crystal	system	functional	remark	result
amorphous SiO₂ bearing 2.1 trimethylsiloxy (OSiMe3) groups and 2.1 OH per nm²	reacted 1,3-dimethylimidazol-2-ylidene (turned into C5H9N2 (with H from the slab, with no bond to the surface)), coverage 0.69 per nm²	r2SCAN on r2SCAN+rVV10 geometries	one small patch, and a learned potential made the glass; the surface is metastable, as it has a lower form; other products may be lower	adsorption-induced vacuum level shift ΔE_vac (relative to the surface without adsorbate) -0.99 eV
amorphous GaZnO_x (Ga/Zn = 1/5)	Zn atom (with a share of the trapped electrons; neighbours O at 1.99, 1.99 and 2.00 Å; nearest metal Ga at 2.38 Å; 2.64 Å from the defect) at an O vacancy holding one H (charge -1; as H on metal; the missing O was bonded to 1 Ga and 3 Zn; nearest metals Ga at 1.7 Å, Zn at 1.8 Å, Zn at 2.3 Å, Zn at 2.6 Å and Zn at 3.1 Å)	LAK on r2SCAN geometries	such values missed their lab check; a learned potential made the glass; it may ionize in a larger cell; metals trap two of the electrons, and in HSE06 such forms are almost never as stable as charge +1	⁶⁷Zn quadrupole coupling constant (C_Q) -10.6 MHz; asymmetry parameter of the nuclear quadrupole interaction 0.54